Computed values

α-cristobalite SiO2(101) with 4.9 single silanols per nm², C atom (in a molecule with no bond to the surface; bonded to O and 2 C; one of 4 alike) of intact adsorbed Pd(acac)2, coverage 0.61 per nm²
functional: PBEsol ΔSCF on r²SCAN+rVV10 geometries
remark: its lab check passed, but had no case like this
core-level C 1s binding energy (from the vacuum level of the adsorbate-free surface, calibrated to one measured line): 292.59 eV

HF2⁻-mediated Si-Si bond rupture of SiH2(NH2)-SiH3 in aqueous solution, a cluster model of SRN (silicon-rich nitride), 1 M etchant, 3 more waters treated explicitly, associative channel
functional: ωB97M-V/SMD//B3LYP-D4
remark: this method missed its lab check
electronic energy of the reactant complex relative to the separated reactants: -37.7 kJ/mol
electronic energy of the first transition state relative to the separated reactants (Si-F forms): -34.1 kJ/mol
electronic energy of the first intermediate relative to the separated reactants (adduct): -88.8 kJ/mol
electronic energy of the second transition state relative to the separated reactants (Si-F forms): -68.2 kJ/mol
electronic energy of the second intermediate relative to the separated reactants (adduct): -91.0 kJ/mol
electronic energy of the third transition state relative to the separated reactants (Si-Si breaks): -59.9 kJ/mol